{"formula": "C on Si's site with added H near the interface of nitrided SiO2 on the polar faces of 4H-SiC", "case": "0.7 Å into the 4H-SiC from interface 1, the Si face, (0001), of 4H-SiC against nitrided SiO2", "xc": "HISS", "remark": "one site in one model; one charge is only metastable; the passivant doesn't stay bonded at the defect; its depth differs with its charge; the same calculation in HSE06 missed its lab check", "+3/+2 CTL referenced to the 4H-SiC VBM [eV]": -0.78, "+3/+1 CTL referenced to the 4H-SiC VBM [eV]": -0.67, "+2/+1 CTL referenced to the 4H-SiC VBM [eV]": -0.56}